First-principles data

At the PBEsol level, AgMg6Pt5 [P2/m] shows a density of states within about 0.4 eV of the Fermi energy of 0.245 states/eV per atom, a modulus of rigidity (Hill average) of 61.02 GPa, a VRH-averaged elastic modulus E of 157.3 GPa, a Poisson's ratio (Voigt–Reuss–Hill average) of 0.289, a longitudinal sound speed in the polycrystalline material of 4.350 km/s and a polycrystalline shear wave velocity of 2.370 km/s.